First-principles data

Within GGA-PBEsol, Fe4Ni (space group Fmmm) (+2% biaxial strain in (001), no Poisson relaxation) is found to have a ⟨d_NN⟩ of 2.429 Å, a minimum distance from Ni to its nearest neighbors of 2.424 Å and a maximum distance from Ni to its first-shell neighbors of 2.461 Å.

Within GGA-PBEsol, Ga3NO3 (space group P6_3/m) (+1% biaxial strain in (0001), no Poisson relaxation) is found to have a ⟨d_NN⟩ of 1.865 Å, a minimum distance from Ga to its nearest neighbors of 1.840 Å and a maximum distance from Ga to its first-shell neighbors of 1.905 Å.

Within GGA-PBE, rhombohedral aluminum carbide (space group R-3m) (+3.6% biaxial strain in (11-20), no Poisson relaxation) is found to have a ⟨d_NN⟩ of 2.019 Å, a minimum distance from Al to its nearest neighbors of 1.984 Å and a maximum distance from Al to its first-shell neighbors of 2.273 Å.

MoRuNi2 (space group Pmmm) (constrained to the MoFeNi2 lattice) was studied in GGA-PBEsol, where its ⟨d_NN⟩ equals 2.489 Å and its average nearest-neighbor distance at the 12-coordinate Ru site equals 2.544 Å.

CFTS (Cu2FeSnS4) (space group Fmm2) (under +2.25% shear between [010] and [100]) was studied in GGA-PBEsol, where its ⟨d_NN⟩ equals 2.276 Å, its minimum distance from Sn to its nearest neighbors equals 2.485 Å and its maximum distance from Sn to its first-shell neighbors equals 2.486 Å.

Within GGA-PBE, In7Ga (space group Cmmm) (+1.5% uniaxial strain along [100], other dimensions held) is found to have a ⟨d_NN⟩ of 3.283 Å, a minimum distance from In to its nearest neighbors of 3.282 Å and a maximum distance from In to its first-shell neighbors of 3.423 Å.

WMo6CrN8 (space group Pm) (+2% biaxial strain in (001), no Poisson relaxation) was studied in LDA, where its ⟨d_NN⟩ equals 2.129 Å, its minimum distance from N to its nearest neighbors equals 2.074 Å and its maximum distance from N to its first-shell neighbors equals 2.227 Å.

AlW3Mo4 (space group P2) (under +2.4% shear between [010] and [100]) was studied in r²SCAN, where its ⟨d_NN⟩ equals 2.694 Å, its minimum distance from W to its nearest neighbors equals 2.687 Å and its maximum distance from W to its first-shell neighbors equals 2.760 Å.